First-principles data

We ran GLLB-SC on Li2SnO3 (lithium metastannate) (space group Cmmm, orthorhombic) and found that its calculated min. direct gap is 5.279 eV.
We ran HSEsol on PbSnS3 (space group C2/m, monoclinic) and found that its cell volume per atom is 24.5 Å³/atom.
When ZrAgNi4 (space group F-43m) is calculated with HSE06, the lowest zone-center optical phonon frequency (negative if imaginary) is 136.6 cm^-1.
We ran HSE06 on Zn3SiAl (space group P63mc) (remark: doubtful: it includes the strain energy of another functional's geometry) and found that its E_form is 0.19 eV atom⁻¹.
When NbSbP2O10 (space group P4mm) (-0.8% biaxial strain in the (001) plane) is calculated with r2SCAN, the lowest zone-center optical phonon frequency (negative if imaginary) is -105.8 cm^-1, the direction-averaged optical dielectric constant is 3.667, the n_avg (long-wavelength limit, mean over directions) is 1.915 and the ne − no is 0.018.
When YNiSi2 (space group R-3m, rhombohedral) is calculated with PET-OMat-S (machine-learned potential), the cell volume per atom is 16.5 Å³/atom.
When PdAu (space group R-3m, rhombohedral) is calculated with PBEsol, the cell volume per atom is 15.8 Å³/atom.
When TiIrRuAl6 (space group P4mm) is calculated with PBEsol, the cell volume per atom is 17.6 Å³/atom.
We ran r²SCAN+D3(BJ) on LaHI2 (space group P63/mmc, hexagonal) and found that its E_form is -1.71 eV atom⁻¹.
We ran PBEsol on ZrCu2Ga (space group P4/mmm, tetragonal) and found that its density of states within about 0.2 eV of the Fermi energy is 0.833 states/eV per atom, its avg. Fermi velocity vF is 3.759 10⁵ m/s, its polycrystalline shear modulus in the Voigt-Reuss-Hill approximation is 46.22 GPa, its VRH Young's modulus is 124.0 GPa, its single-crystal elastic constant C11 is 172.0 GPa and its single-crystal elastic constant C12 is 112.6 GPa.
We ran PET-OMat-S (machine-learned potential) on Ga4PNSb2 (space group Amm2) and found that its bulk modulus K is 60 GPa.
When ordered YSi0.75Ge1.25 (space group C2, monoclinic) is calculated with PBEsol, the bulk modulus K is 82 GPa.